DFT results

ZrNb3Co8 in P3m1, no. 156 by r2SCAN -> plasma frequency 2.43 eV, rms Fermi velocity 1.95 ×10⁵ m/s, resistivity times mean free path 17.9 ×10⁻¹⁶ Ω m², lowest plasma frequency 2.11 eV, highest plasma frequency 2.57 eV, resistivity times mean free path along best axis 16.5 ×10⁻¹⁶ Ω m²
K3SrAm2O6 in C2/m by r2SCAN -> plasma frequency 0.31 eV, rms Fermi velocity 1.18 ×10⁵ m/s, resistivity times mean free path 684 ×10⁻¹⁶ Ω m², lowest plasma frequency 0.06 eV, highest plasma frequency 0.50 eV, resistivity times mean free path along best axis 275 ×10⁻¹⁶ Ω m²